First-principles data

According to r2SCAN+SOC, SnPt7 (Fm-3m) has a density of states N(E) averaged over approximately EF ± 0.4 eV of 0.911 states/eV per atom.

According to PBEsol, SrI2-type EuI2 has a maximum site-projected spin moment of 6.942 μ_B.

At the PBEsol level, MnNaRb2F6 (100) (I4/mmm) (8.8 Å thin film) shows an E_surf of 0.38 J m-2.

At the r2SCAN level, Zr2ScMg (110) (P4mm) (4.5 Å thin film) shows an average nearest-neighbor distance of 2.977 angstrom, a height difference between the highest and lowest nuclei in the film of 2.187 angstrom and a separation of the closest pair of atoms of 2.943 angstrom.

At the r2SCAN level, Ga3Nb2Ti (P2/m) shows a V/N of 16.0 Å³/atom.

At the r2SCAN+SOC level, a neutral vacant vanadium site (site 3 of 5) in Al3V12Ge (Pmmm) (32-site supercell, all Δμ = 0 relative to the elemental phases) shows a formation energy E_f of 2.63 eV.

In experiments on CdO (Fm-3m), the mean surface energy is 0.5 J/m² (rough surface enthalpy from heat of dissolution of powder, heat of solution calorimetry). According to MACE-MPA-0 (machine-learned potential), CdO (110) (I4/mcm) (10.8 Å thin film) has an E_surf of 0.52 J m-2.

At the PBEsol level, CaBa5 (10-10) (P-62m) (12.8 Å thin film) (remark: doubtful: the cells may differ in a second way, such as a distortion that only some of them made, so their differences needn't come from the stated change) shows a vacuum work function of 2.36 eV.

At the r2SCAN-L level, ordered CsMgZn3As2.5P0.5 (Fmm2) (remark: doubtful: it includes the strain energy of another functional's geometry) shows a mixing energy relative to CsMgZn3As3 and CsMgZn3P3 in the Pmm2 structure of -1.152 meV atom⁻¹.

According to HSE06, RhPdSrGe2 (I-4m2) has a density of states N(E) averaged over approximately EF ± 0.4 eV of 0.478 states/eV per atom.

At the HSE06 level, F on the S site (site 1 of 2) in Sr2BaS3 (Immm) (1 in every 15 substituted) shows a computed largest Eg near the Fermi energy of 3.291 eV and a computed highest occupied to lowest unoccupied eigenvalue gap of 0.000 eV.

At the PBEsol level, the (0001) surface of NpCl3 (P63/m) (4.2 Å film) (remark: doubtful) shows a vacuum work function of 4.64 eV.

At the LAK level, a neutral vacant N site (site 2 of 2) in WTaN (P31m) (27-site supercell, all Δμ = 0 relative to the elemental phases) (remark: doubtful: it includes the strain energy of another functional's geometry) shows a formation energy E_f of 1.63 eV.

According to PBEsol, CoMg3F8 (C2/m) has a net spin moment of 0.25 μ_B/atom.

According to PBEsol, Ga2SiS (I-42d) (remark: doubtful) has an electron effective mass of 0.10 m_0.

According to vdW-DF3-opt2, PbMgF6 (11-20) (R-3) (13.3 Å thin film) has a computed bandgap energy of 2.58 eV.

At the rMS-RPBEl level, a neutral vacant Se site (site 7 of 8) in ordered NbW0.5Mo0.5Se4 (P3m1) (36-site supercell, all Δμ = 0 relative to the elemental phases) (remark: doubtful: it includes the strain energy of another functional's geometry) shows a formation energy E_f of 1.98 eV.

When undoped ZnO (zinc blende, F-43m) is measured, the band gap is 3.27 eV. At the mBEEF level, Pb on the Zn site in B3 ZnO (doped with 12.5% lead) shows a computed largest Eg near the Fermi energy of 1.123 eV and a computed highest occupied to lowest unoccupied eigenvalue gap of 1.123 eV.

At the r2SCAN level, the (100) surface of CaRhSi (P4/nmm) (6.1 Å film) shows a vacuum work function of 3.52 eV.

At the PBEsol level, FeRuTi6 (100) (I4/mmm) (4.2 Å thin film) shows a vacuum work function of 4.15 eV.

According to r2SCAN, Ta5NbTe8 (Pm) has a formation enthalpy of -0.38 eV/atom.

At the rVV10 level, Bi on the Te site (site 2 of 2) in ordered GaTe0.25Se0.625S0.125 (P1) (1 in every 4 substituted) (remark: doubtful: the moment doesn't fit the electron count, so bands are partly filled on this k-mesh) shows a total spin magnetic moment of the cell of 0.556 μ_B and a maximum site-projected spin moment of 0.127 μ_B.

At the HSE06 level, Ti substituting for V in Cd2InVAs4 (I-4) (1 in 4) shows a density of states N(E) averaged over approximately EF ± 0.4 eV of 0.293 states/eV per atom.

According to PET-OMat-S (machine-learned potential), ordered Na0.75Li0.25AuBr2 (R-3m) has a bulk modulus of 12 GPa.